rev-vdW-DF2 gives Sc(C2H5)Cp2 adsorbed on Al/Sc-terminated Al3Sc(111) (remark: some starts fell apart, so it may be short-lived) a nearest-neighbour Sc_ads–Al_surf distance of 3.18 angstrom, a d_min(Sc_ads-Sc_surf) of 3.66 angstrom, a nearest-neighbour C_ads–Al_surf distance of 2.15 angstrom, a nearest-neighbour C_ads–Sc_surf distance of 2.75 angstrom, a nearest-neighbour H_ads–Sc_surf distance of 2.17 angstrom and a largest Sc-C bond length inside the adsorbate of 2.70 angstrom.